First-principles data

Compound & Symmetry & System & Functional & Remark & Result \\
\hline
phosphorus-doped oxide (PSG) with 1 P per 8 Si (Si32P4O74 cell) & - & reaction P=O + HF → P(F)-OH of one molecule with one P=O bond, at one 1.45 Å bond picked as typical, with the attacked P bonded to O at 1.45, O at 1.57, O at 1.57 and O at 1.58 Å, and the double bond's O to 1 P & r²SCAN+rVV10 & this method missed its lab check on reaction energies; the glass is a bond-switching model & reaction energy (from the free gas and the empty glass, negative if favourable) 0.00 eV \\
polar orthorhombic (Pca21) HfO2 with Si on 3.12% of the cation sites and Ti on 3.12% of the cation sites & - & stress-free, one quasi-random Hf30SiTiO64 cell, single domain, axis 1 the long one and 3 along the polarization as counted from fluorite & LDA & not checked against measurements & piezoelectric constant e33 -1.64 C/m²; piezoelectric constant e31 -2.14 C/m²; piezoelectric constant e32 -1.71 C/m²; piezoelectric constant e15 -0.45 C/m²; piezoelectric constant e24 1.03 C/m² \\
breakup of free SnH(NH2)⁺ into the NH2⁺ fragment ion and its neutral partner SnH & - & - & ωB97M-V//ωB97X-D3(BJ) & not checked against measurements & dissociation energy at 0 K 5.79 eV \\
decomposition of surface-bound O3 to surface-bound O2 and O on Rh(111) with 4.0 coadsorbed Cl atoms per nm² & - & 1.01 nm² cell & harmonic transition-state theory on optB88-vdW//rev-vdW-DF2 & the same calculation in rev-vdW-DF2 missed its lab check on clean surfaces' barriers; a stray imaginary mode, so a lower structure may lie near; no saddle was found on the path & log10 of the backward rate constant in s⁻¹ (300 °C, per site at unit coverages) -6.3; log10 of the reaction probability per collision from the gas (300 °C, if the layer doesn't block it) 0.0 \\
α-cristobalite SiO2(101) with 4.9 single silanols per nm² & - & Si atom (in C4H12NSi; bonded to 2 H and N, and to O of the surface) of the adsorbed product of the step O-H* + SiH2(NHtBu)2 → O-SiH2(NHtBu)* + tBuNH2, coverage 0.61 per nm² & r²SCAN on r²SCAN+rVV10 geometries & the product may have lower forms & Bader charge of Si (ground state) 2.90 e; Bader charge of Si (with the core hole, counting its charge) 2.52 e; adsorbate's gain of Bader electrons with the core hole (which overstates the charge transfer) 0.22 \\
polar o-Hf0.5Zr0.5O2 (Pca2_1) with a cation sublattice that is 12.5% Nb and 3.12% vacant, the vacancies compensating the Nb & - & stress-free, one quasi-random Zr14Hf13Nb4O64 cell, single domain, axis 1 the long one and 3 along the polarization as counted from fluorite & PBEsol & not checked against measurements & piezoelectric constant d33 -3.3 pm/V; piezoelectric constant d31 -5.4 pm/V; piezoelectric constant d32 -4.1 pm/V; piezoelectric constant d15 -4.2 pm/V; piezoelectric constant d24 5.7 pm/V; piezoelectric constant d33,f of a clamped film (along c) -5.97 pm/V \\
2H-WS2 (P63/mmc) with 12.5% of the W atoms replaced by V (2.3×10²¹ cm⁻³) & - & bulk layered crystal, periodic array of neutral dopants, at the undoped r2SCAN+rVV10 lattice, no spin-orbit coupling & HSE06 on r²SCAN+rVV10 geometries & not checked against measurements & shift of the valence band edge on doping (aligned at the host's cores) 0.370 eV; spectral weight kept by the valence band edge 78 %; share of the valence band edge on V 20 %; spin splitting of the valence band edge (minority minus majority) 0.783 eV; shift of the conduction band edge on doping (aligned at the host's cores) 0.105 eV; spectral weight kept by the conduction band edge 95 % \\
RuAl (110) surface, bare before adsorption, with 4.0 × 10¹⁴ S atoms/cm² adsorbed & - & removal of one surface atom as Ru(g), 1.00 nm² cell & r²SCAN+rVV10 & not checked against measurements; an upper bound; r2SCAN+rVV10's magnetism here may be an artefact & removal energy (at the easiest site found, with any ligands taken from the surface) 7.95 eV \\
splitting of surface-bound SiHCl3 into surface-bound SiHCl2 and one chlorine adatom on the silicon/titanium-terminated (131) face of C54 TiSi2 (a-axis shortest, c-axis longest) & - & - & harmonic transition-state theory on r²SCAN+rVV10//rev-vdW-DF2 & the same calculation in rev-vdW-DF2 missed its lab check on barriers & log10 of the forward rate constant in s⁻¹ (200 °C) 10.6; log10 of the forward rate constant in s⁻¹ (300 °C) 11.0; log10 of the forward rate constant in s⁻¹ (400 °C) 11.3; log10 of the backward rate constant in s⁻¹ (300 °C, per site at unit coverages) -7.5; log10 of the reaction probability per collision from the gas (300 °C) 0.0 \\
tetragonal NbAl3 (niobium trialuminide) & I4/mmm & (211) face, outer planes as cut: Al/Al/Nb/Al at depths of 0.0/0.4/0.8/1.3 Å, axes: 3.8 × 3.8 × 8.6 Å & RPBE//rev-vdW-DF2 & not checked against measurements & work function 4.35 eV \\
C2H4_ads → CH2CH_ads + H_ads on silicon-terminated NbSi2(10-12) & - & - & r²SCAN+rVV10//rev-vdW-DF2 & the same calculation in rev-vdW-DF2 missed its lab check & activation barrier from the adsorbed reactant 0.96 eV; energy of the transition state relative to the gas-phase reactant -0.40 eV \\
monoclinic HfO2 (hafnium dioxide) & P21/c & baddeleyite structure, axes a < b < c, β = 100°, in uniaxial strain normal to (010), lateral lattice held & r2SCAN & - & true tensile stress (at 9.8% tensile strain) 24.1 GPa; true tensile stress (at 10.5% tensile strain) 23.2 GPa; true tensile stress (at 12% tensile strain) 21.1 GPa \\